Computed values

Si2C5 (space group Pna21) by hybrid DFT (HSE06) → calculated least direct gap 2.13 eV
AlSb (space group Pbam) by hybrid DFT (HSE06) → calculated least direct gap 1.63 eV; vs experimental value: AlSb (zincblende, F-43m): smallest direct gap 2.22 eV